Computed values

- NaAuC2 (P4/mmm): HISS+SOC calculated maximum bandgap in the neighbourhood of the Fermi energy 2.002 eV, calculated HOMO-LUMO energy gap ΔEHL 2.002 eV
- Cd6SSe5(010) slab (Cmmm), 16.8 Å thick film: DFT (LDA) WF 5.41 eV
- Ba4Al4P4ON (Cmmm): DFT-PBEsol electronic DOS in a window of about ±0.4 eV centered on the Fermi energy 0.393 states/eV per atom, enthalpy of mixing ΔH_mix from the I4/mmm end members Ba2Al2P2O and Ba2Al2P2N -7.882 meV/atom
- CsFeGaF6 (P312): HISS calculated bandgap 4.91 eV
- MgCu6Al (Amm2): N12 calculated bandgap 0.00 eV
- Ca4MgTe4S (Immm): SevenNet-0 (machine-learned potential) (remark: doubtful: the cell and its end members may not have kept one structure) enthalpy of mixing ΔH_mix from the Immm end members Ca4MgS5 and Ca4MgTe5 31.35 meV/atom
- ZrPtPdIn (F-43m), neutral Pd monovacancy, periodic cell with 32 atoms: DFT-HSE06 electronic DOS in a window of about ±0.4 eV centered on the Fermi energy 0.474 states/eV per atom
- CaIr2B2, slab cut parallel to the (010) plane, thickness ≈ 9 Å, Sr substituted for the outermost Ca: DFT-PBEsol average nearest-neighbor distance 2.197 Å, thickness between the outermost atoms 7.758 Å, minimum distance d_min from a substitution site to any atom in the rest of the slab 3.046 Å
- Cu4Ge2Te5Se (P1): DFT-r2SCAN formation energy from the elements -0.14 eV per atom
- Y4CuIn(110) slab (P21/m), 8.3 Å thick film: r2SCAN+SOC (remark: doubtful: it includes the strain energy of another functional's geometry) surface energy per unit area 1.12 J/m^2
- TaCo6Si6(10-11) slab (P6/mmm), 7.3 Å thick film: DFT-HSE06 (remark: doubtful: it includes the strain energy of another functional's geometry) surface energy per unit area 2.44 J/m^2
- HfZr5Cu10 (I4/mmm): SOGGA (remark: doubtful: it includes the strain energy of another functional's geometry) enthalpy of mixing ΔH_mix from the P4/mmm end members Zr3Cu5 and Hf3Cu5 -1.813 meV/atom
- Ti4RuFe3(110) slab (P4/mmm), 4.2 Å thick film: DFT-HSE06 (remark: doubtful: it includes the strain energy of another functional's geometry) surface energy per unit area 3.10 J/m^2
- Hg2Zn3S5 (Cm): Stillinger-Weber (force field) average volume per atom 21.8 Å³ per atom
- KSr2RuO5(010) slab (Immm), 9.1 Å thick film: DFT-HSE06 (remark: not the ground state; doubtful: the smearing may have much effect on the result) calculated bandgap 0.00 eV
- Ca2LuSbO6(11-20) slab (R-3), 11.4 Å thick film: DFT-r2SCAN calculated direct band gap 2.856 eV
- ZrNi4P2 (P42/mnm), neutral Ni on the P site, periodic cell with 28 atoms: DFT-r2SCAN electronic DOS in a window of about ±0.4 eV centered on the Fermi energy 0.758 states/eV per atom
- Nb2CN (P-6m2), As incorporated on the N sublattice (site 2 of 2), 1 in every 12 substituted: DFT-HSE06 (remark: doubtful: it includes the strain energy of another functional's geometry) energy of substitution 4.32 eV
- Ta3V2C5(100) slab (C2/m), 4.4 Å thick film: DFT-HSE06 calculated bandgap 0.00 eV
- In4Al2P3As3 (Pmm2), neutral In monovacancy (site 4 of 4), relative to the pure elements, supercell of 24 atoms: DFT-HSE06 (remark: doubtful: it includes the strain energy of another functional's geometry) formation energy 3.28 eV
- Hf3TiS8 (P2), Sn incorporated on the Hf sublattice (site 2 of 3), 1 in every 6 substituted: HISS calculated maximum bandgap in the neighbourhood of the Fermi energy 1.312 eV, calculated HOMO-LUMO energy gap ΔEHL 1.312 eV
- Ni3ZnC (Pm-3m), Ga substituting for Zn, 1 in 8: DFT-PBEsol electronic DOS in a window of about ±0.4 eV centered on the Fermi energy 0.679 states/eV per atom
- Cs2HfCl5I (I4mm): DFT-PBEsol θD from elastic constants 122.9 K
- Cd4Hg4TeS7 (P1): Stillinger-Weber (force field) bulk modulus K 61 GPa
- Cs2RuO2Cl4(101) slab (I4/mmm), 11.6 Å thick film: DFT-PBEsol ionization potential (IP) 5.96 eV
- Y2IrSi (C2), Ag incorporated on the Ir sublattice, 1 in every 7 substituted: DFT-HSE06 energy of substitution 1.65 eV
- Hf3Co2NiSi3 (P3m1), (11-20) surface, 5.9 Å film: DFT-HSE06 WF 4.10 eV
- ZrMoN2 (P-6m2), neutral N monovacancy (next to 2 Mo and 3 Zr), periodic cell with 32 atoms: DFT-PBEsol electronic DOS in a window of about ±0.4 eV centered on the Fermi energy 0.426 states/eV per atom
- FeNbF6 (Fm-3m), vanadium incorporated on the Nb sublattice, 1 in every 4 substituted: DFT-r2SCAN (remark: doubtful: the run may have ended in a false, metastable or unconverged electronic or spin state) electronic DOS in a window of about ±0.4 eV centered on the Fermi energy 0.464 states/eV per atom, spin polarization near the Fermi level -43.45 %, total magnetic moment per cell 16.82 Bohr magnetons
- Mg4HfAg5 (P4/mmm): HISS calculated bandgap 0.00 eV
- Pt5P2 (C2/c): DFT-r2SCAN shortest interatomic distance 2.305 Å
- MnP-type nickel monosilicide (Pnma), neutral Si on the Ni site, Si-rich case, periodic cell with 32 atoms: optPBE-vdW (remark: doubtful: it includes the strain energy of another functional's geometry) formation energy 2.32 eV